[RPA@r2SCAN] trigonal BaSr2As2 in P-3m1, trigonal (remark: doubtful: it includes the strain energy of another functional's geometry): energy of mixing from Sr3As2 and Ba3As2 in the P-3m1 structure = -36.44 meV/atom